DFT results

* hydroxylated α-cristobalite SiO2(101) with 4.9 single silanols per nm², reaction O-H* + SbBr3 → O-SbBr2* + HBr (first ligand exchange), periodic surface cell, 1.63 nm²: r²SCAN+rVV10 length of the newly formed Sb-O bond in the product 1.93 Å